Q: What does r²SCAN+rVV10 give for ZrMnP2S (P21/m)?
A: The magnetic moment is 0.0 μB per atom.

Task: estimate the r²SCAN+rVV10 result for Bi2RuO6 (Cm).
Answer: magnetic moment 0.0 μB per atom

Q: What does DFT-r2SCAN give for VTa₃ (C2/m, monoclinic)?
A: The magnetic moment is 0.0 μB per atom.

Q: What does DFT-r2SCAN give for Pt₂BaO₅ (P3̄m1, trigonal)?
A: The magnetic moment is 0.0 μB per atom.

Q: What does DFT-r2SCAN give for Sb₂O₃F₄ (C2/c, monoclinic)?
A: The magnetic moment is 0.0 μB per atom.

Task: estimate the r²SCAN+rVV10 result for SnAl₂ZnO₆ (Pc, monoclinic).
Answer: magnetic moment 0.0 μB per atom

Task: estimate the DFT-r2SCAN result for InGeSi (P3̄m1, trigonal).
Answer: magnetic moment 0.0 μB per atom

Q: What does DFT-r2SCAN give for CoErGe (P6₃mc, hexagonal) (remark: 4f moments left out)?
A: The magnetic moment is 0.0 μB per atom.

Q: What does r²SCAN+rVV10 give for YCuGe (P63/mmc)?
A: The magnetic moment is 0.0 μB per atom.

Task: estimate the r²SCAN+U result for ScMnCdHoO₆ (R3, rhombohedral) (remark: 4f moments left out; the magnetic order is undecided).
Answer: magnetic moment 0.3 μB per atom

Task: estimate the r²SCAN+rVV10 result for Sn₂GeO₄ (P2/c, monoclinic).
Answer: magnetic moment 0.0 μB per atom

Task: estimate the r²SCAN+U result for Co2V2O7 (Fdd2) (remark: the magnetic order is undecided).
Answer: magnetic moment 0.0 μB per atom

Task: estimate the DFT-r2SCAN result for TmFe2Te4 (P-3m1) (remark: 4f moments left out).
Answer: magnetic moment 0.0 μB per atom

Q: What does DFT-r2SCAN give for In₂Ru₃La₅ (I2₁3, cubic)?
A: The magnetic moment is 0.0 μB per atom.

Q: What does DFT-r2SCAN give for Zn₅Zr (P6/mmm, hexagonal)?
A: The magnetic moment is 0.0 μB per atom.

Task: estimate the DFT-r2SCAN result for Mn₂MgLiGe₂ (P4mm, tetragonal).
Answer: magnetic moment 0.0 μB per atom

Q: What does DFT-r2SCAN give for AuRh₅C₄ (P1̄, triclinic) (remark: the magnetic order is undecided)?
A: The magnetic moment is 0.1 μB per atom.

Task: estimate the DFT-r2SCAN result for Cd3Sn (Pm-3m).
Answer: magnetic moment 0.0 μB per atom

Q: What does r²SCAN+rVV10 give for Ga₃S₄ (Cmcm, orthorhombic)?
A: The magnetic moment is 0.0 μB per atom.

Q: What does DFT-PBEsol give for Cr₂P (Pnma, orthorhombic)?
A: The magnetic moment is 0.0 μB per atom.

Task: estimate the DFT-r2SCAN result for Mn2FeB4 (Pmmm).
Answer: magnetic moment 1.0 μB per atom

Q: What does DFT-r2SCAN give for Sn₁₃Fe₄La₃ (Pm3̄n, cubic)?
A: The magnetic moment is 0.0 μB per atom.

Q: What does DFT-r2SCAN give for Bi₂O₃ (Fd3̄m, cubic)?
A: The magnetic moment is 0.0 μB per atom.

Task: estimate the r²SCAN+rVV10 result for Rb₃SeS₂ (P6̄2m, hexagonal).
Answer: magnetic moment 0.0 μB per atom

Q: What does r²SCAN+U give for Mn₂O₃ (R3̄, rhombohedral)?
A: The magnetic moment is 0.0 μB per atom.

Q: What does DFT-r2SCAN give for NiCuCaTe₃ (Cmcm, orthorhombic)?
A: The magnetic moment is 0.0 μB per atom.

Task: estimate the DFT-r2SCAN result for CrY₆Ge (C2/m, monoclinic).
Answer: magnetic moment 0.0 μB per atom

Q: What does DFT-r2SCAN give for OsBa₂C₂ (Pnma, orthorhombic)?
A: The magnetic moment is 0.0 μB per atom.

Task: estimate the DFT-r2SCAN result for LiK₂CsGe₃Si (Pnma, orthorhombic).
Answer: magnetic moment 0.0 μB per atom

Task: estimate the DFT-r2SCAN result for MoIn₂O₆ (Pbcn, orthorhombic).
Answer: magnetic moment 0.0 μB per atom

Task: estimate the DFT-r2SCAN result for ZrZnN₂ (P6₃mc, hexagonal).
Answer: magnetic moment 0.0 μB per atom

Task: estimate the DFT-r2SCAN result for InBi₃O₆ (R3̄, rhombohedral).
Answer: magnetic moment 0.0 μB per atom